A Ga atom (neighbours O at 1.89, 1.92 and 2.01 Å; nearest metal Ga at 2.89 Å; 1.85 Å from the defect) with the most spin in its sphere at an O vacancy (charge +1; the missing O was bonded to 2 Ga; nearest metals Ga at 1.9 Å, Ga at 2.9 Å, Ga at 3.1 Å, Ga at 3.4 Å and Ga at 3.5 Å) in a-Ga₂O₃ was studied in HSE06 on r2SCAN geometries (remark: a learned potential made the glass; this form is never the stable one in HSE06), where its l = 0 component of the spin population in the atom's PAW augmentation sphere equals 0.250 electrons, its l = 1 projected spin population in the atom's PAW augmentation sphere equals 0.138 electrons and its on-site d spin population (PAW sphere) equals 0.000 electrons. Within DFT-r2SCAN, an O atom (neighbours Zn at 2.06 Å (which has 4 O), In at 2.09 Å (6 O), In at 2.12 Å (5 O); 2.38 Å from the defect) at interstitial H (charge 0; as H on metal; nearest metals Zn at 1.7 Å, Zn at 1.9 Å, Zn at 2.7 Å, In at 3.0 Å and Zn at 3.1 Å) in amorphous In-Ga-Zn oxide (In:Ga:Zn = 3:1:2) (remark: a learned potential made the glass; the structure isn't a minimum in HSE06; this form is never the stable one in HSE06) is found to have a l = 0 component of the spin population in the atom's PAW augmentation sphere of 0.007 electrons and a l = 1 projected spin population in the atom's PAW augmentation sphere of 0.115 electrons.